Compound	Space group	System	Theory	Remark	Result
bare Ru(0001) surface	-	Ti atom (bonded to 4 N, and to Ru of the surface) of intact adsorbed Ti(NMe2)4, coverage 0.99 per nm²	r2SCAN ΔSCF on r2SCAN+rVV10 geometries	not checked against measurements; less sure for a transition metal in a compound	core-level Ti 2p3/2 binding-energy shift (relative to Ti bonded to 4 N in gaseous Ti(NMe2)4, after adding the adsorbate-free surface's work function) -0.52 eV; initial-state part of the Ti 2p3/2 shift (relative to Ti bonded to 4 N in gaseous Ti(NMe2)4, after adding the adsorbate-free surface's work function) 2.29 eV; final-state (screening) part of the Ti 2p3/2 shift (relative to Ti bonded to 4 N in gaseous Ti(NMe2)4, after adding the adsorbate-free surface's work function) -2.81 eV
non-crystalline HfO2 with 6.7 surface OH groups per square nanometer	-	reaction HfI4 → HfI3* + I*, 1.19 nm² cell, gas at 10 Pa	transition-state theory on r2SCAN+rVV10	this method missed its lab check on sticking probabilities; one patch of a glass that a learned potential made	log10 of the prefactor of the reaction from the adsorbed state in s⁻¹ at 250 °C 12.1; log10 of the first-order rate constant for reaction of the adsorbed species, in s⁻¹, at 250 °C 5.6
Si(100)(2×1)-Cl, one Cl atop each dimer atom	-	etch step (*Ge)2SiCl2 → the surface without it + SiCl2(g) (SiCl2 leaving; once the site has reacted with 1 Cl2; Ge in place of three of the site's Si neighbours), 1.18 nm² cell	HSE06-D3(BJ)//r2SCAN+rVV10	r2SCAN+rVV10 missed its lab check on barriers; includes the strain of a crowded layer; the saddle may be that of another motion	activation energy Ea 1.17 eV; reverse activation barrier relative to the adsorbed products 0.00 eV; maximum energy climb along the path through desorption, from any state to a later one 1.54 eV
gas-phase reaction SiF(OH)3 → Si(OH)3 + F	-	-	CCSD(T)//PBE0-D3(BJ)	-	bond dissociation enthalpy, ΔH_298 688.0 kJ/mol
isolated system of one neutral fluorine atom and one neutral bromine atom	-	lowest electronic state found, head-on collision, by centre-of-mass energy	scalar-relativistic MP2	not checked against measurements	closest-approach distance at 1 eV 1.383 Å; closest-approach distance at 3 eV 1.326 Å; closest-approach distance at 10 eV 1.206 Å; closest-approach distance at 30 eV 1.048 Å; closest-approach distance at 100 eV 0.845 Å; closest-approach distance at 300 eV 0.644 Å
InGaZnO4 in a low-density amorphous state at 5.24 g/cm³	-	In atom (neighbours O at 2.07, 2.07, 2.13, 2.18 and 2.25 Å; nearest metal Ga at 2.92 Å; 4.97 Å from the defect) at an O vacancy (charge +1; the missing O was bonded to 1 In and 2 Zn; nearest metals Zn at 2.0 Å, In at 2.2 Å, Zn at 2.9 Å, Ga at 3.1 Å and Ga at 3.3 Å)	HSE06 on r2SCAN geometries	not checked against measurements; a learned potential made the glass; it may ionize in a larger cell; this method's Ga and In couplings were 30 to 70% too small in two measured radicals; the isotropic part lacks core polarization; this form is never the stable one in HSE06	A_iso(¹¹⁵In) 244 MHz; smallest-magnitude principal value of the ¹¹⁵In hyperfine tensor 241 MHz; middle eigenvalue of the In-115 hyperfine matrix (ordered by magnitude) 241 MHz; principal value of A(¹¹⁵In) with the largest magnitude 249 MHz
electron-impact ion-pair formation from gas-phase MgI(OH) yielding MgI⁺ and OH⁻	-	-	r2SCAN-D4//ωB97X-D3(BJ)	not checked against measurements	thermochemical threshold at 0 K 10.33 eV
the reaction CoCp(CO)2* → Co(CO)2* + (Cp)* on Si-terminated CoSi2(111)	-	-	harmonic transition-state theory on r2SCAN+rVV10//rev-vdW-DF2	the same calculation in rev-vdW-DF2 missed its lab check on barriers; DFT didn't follow the whole path	log10 kf(200 °C) in s⁻¹ 5.1; log10 kf(300 °C) in s⁻¹ 6.5; log10 kf(400 °C) in s⁻¹ 7.5; log10 of the reverse rate constant in s⁻¹ at 300 °C, per site at unit coverages -3.5; reactive sticking coefficient at 300 °C (log10) 0.0
wurtzite GaN	-	Ti on the Ga site, charge +1, no free-carrier scattering, 1e20 defects/cm³, 300 K, relaxation-time approximation	HSE06 (partly with r2SCAN force constants) + T-matrix and Boltzmann transport	the same calculation in r2SCAN missed its lab check on dopants that give free carriers; the defect's scattering is probably a little low; from a small supercell, whose images affect the defect strongly	frequency at which the cumulative κL reaches 50% of its total 2.7 THz; phonon MFP at 50% thermal conductivity accumulation 590 nm
bare RuAl(110)	-	surface Ru atom (bonded to H, 6 Al and 4 Ru, and to Si of the adsorbate; 0.1 Å above the adsorbate-free surface's top heavy atom; one of 2 alike) beside reacted SiH3Cl (split into SiH (on Ru), 2 × H (on Ru) and Cl (on Al and Ru)), coverage 1.00 per nm²	PBEsol ΔSCF on r2SCAN+rVV10 geometries	its lab check passed, but had no case like this; other products may be lower	Ru 3d5/2 CLS relative to the substrate component 0.33 eV
non-crystalline In–Ga–Zn oxide with [In]:[Ga]:[Zn] = 1:1:2	-	Zn atom (bonded to 5 O; 3.22 Å from the defect) at an O vacancy holding two H (charge +2; as one H on metal and a hydroxyl; the missing O was bonded to 2 In and 2 Zn; nearest metals Zn at 1.8 Å, In at 2.1 Å, In at 2.4 Å, Zn at 3.0 Å and Ga at 3.4 Å)	DFT-r2SCAN	such values missed their lab check; a learned potential made the glass	⁶⁷Zn quadrupolar coupling constant C_Q -26.4 MHz; quadrupole asymmetry parameter η 0.64
diamond (C)	-	Cr interstitial, in the lowest form on its migration path	DFT-r2SCAN	a rival form or path lies close; this method missed its lab check	lowest principal elastic dipole moment at charge 0 (positive sign: defect expands the lattice) 23.2 eV; intermediate eigenvalue of the elastic dipole tensor in charge state 0 (positive for lattice expansion) 43.2 eV; largest principal value of the elastic dipole tensor in charge state 0 (positive for lattice expansion) 80.2 eV
oxygen vacancy in amorphous indium–gallium–zinc oxide (In:Ga:Zn atomic ratio 1:3:6)	-	154-atom sample no. 1	HISS	a learned potential made the glass; not checked against measurements	percolation threshold energy for long-range hopping above the most stable site, charge state +2 2.16 eV
ZrSi2	Cmcm	off-center O on Si's site, the 4c Si site whose nearest neighbor is Si at 2.60 Å	DFT-r2SCAN	-	defect relaxation volume (216-site supercell) 1.3 Å^3; minimum interatomic distance between the defect atom and Si 1.68 Å; off-center displacement of the O defect atom 1.00 Å; Bader charge on the O point-defect atom -1.53 e
electron-attachment-induced cleavage of vapor-phase GeI3 into neutral GeI2 and the atomic iodine anion	-	-	PBE0-D3(BJ)//ωB97X-D3(BJ)	not checked against measurements	thermochemical threshold at 0 K -1.76 eV
alpha-cristobalite SiO2 (101) surface bearing 4.9 F per square nanometre	-	etch step F2(g) → 2 F (near the surface, with no covalent bond to it), with none of the surface's bonds parted, where F isn't free, but shares its unpaired electron with O, 2.0 Å away (the first reaction of F2 near the Si-O back bond of (*O)SiF3; once the site has reacted with 2 HF), 1.63 nm² cell	HSE06-D3(BJ)//r2SCAN+rVV10	not checked against measurements	adsorption energy of the unreacted molecule (negative = exothermic) -0.03 eV; reaction energy from the separated reactants to the product 1.06 eV
fluorinated wurtzite ZnO(10-10), with 11.9 F per nm²	-	reaction Zn(OH)2* → Zn vacancy + Zn(OH)2(g) at a top Zn atom (originally bonded to 4 F and 1 O), 1.34 nm² cell	rev-vdW-DF2//r2SCAN+rVV10	not checked against measurements; the surface is metastable, as it has a lower form	E_des of the etch product 2.74 eV
Al_i in amorphous Y2Si2O7	-	charge +1, mean over cells' lowest sites	DFT-r2SCAN	a learned potential made the glass	net atomic charge of Al from Bader analysis 2.58 e; net spin moment 0 Bohr magnetons
dissociative ionization of gaseous WHCl into WH + Cl⁺ + 2 e⁻ by electron impact	-	-	ωB97M-V//ωB97X-D3(BJ)	not checked against measurements	thermochemical threshold at 0 K 17.43 eV
O3(ads) on clean Ir(111)	-	coverage 0.98 per nm², reacted: split into O2 (on Ir) and O (on Ir), 1 O-O bond opened	rev-vdW-DF2	the same calculation in r2SCAN+rVV10 missed its lab check; other products may be lower	reactive chemisorption energy, gas-phase reference (negative = exothermic) -4.56 eV
non-crystalline In–Ga–Zn oxide with [In]:[Ga]:[Zn] = 4:1:1	-	O atom (bonded to 3 In; 2.63 Å from the defect) at an O vacancy (charge 0; the missing O was bonded to 3 In and 1 Ga; nearest metals Ga at 1.5 Å, In at 1.8 Å, In at 2.3 Å, In at 2.8 Å and In at 3.8 Å)	LAK on r2SCAN geometries	such values missed their lab check; a learned potential made the glass; the sign means little, as η is near 1	¹⁷O quadrupole coupling C_Q (eQV_zz/h) -4.61 MHz
near-surface F out-diffusion in Al(111)	-	2.0 F atoms/nm², from its most stable site up to 2.15 Å deep to that on the surface	rev-vdW-DF2	not checked against measurements	overall ΔE‡ (no ZPE correction) 0.31 eV; ZPE(TS) − ZPE(IS) -0.01 eV; attempt frequency ν0 (T = 300 °C) 3.5e+12 s⁻¹
hydroxylated (-111) surface of monoclinic ZrO2, with 4.5 bridging OH groups per nm²	-	reaction O-H* + HfCl4 → O-HfCl3* + HCl at a full inhibitor layer of trimethoxy(propyl)silane (bound by Si(nPr)(OMe)3 + H* → SiC5H13O2* + CH4O; 2.3 per nm²), 1.33 nm² cell, gas at 10 Pa	transition-state theory on HSE06-D3(BJ)//r2SCAN+rVV10	not checked against measurements; other bonds change too; with estimated vibrations	common logarithm of the net per-site reaction rate in s⁻¹ at 150 °C, competition from other reactions ignored -8.8; common logarithm of the net per-site reaction rate in s⁻¹ at 250 °C, competition from other reactions ignored -7.4; common logarithm of the net per-site reaction rate in s⁻¹ at 350 °C, competition from other reactions ignored -6.4
bare Cu(111) surface	-	reacted InCl3 (split into ClIn (on Cu) and 2 × Cl (on Cu)), coverage 1.14 per nm²	r2SCAN on r2SCAN+rVV10 geometries	other products may be lower	work function with the adsorbate present 5.50 eV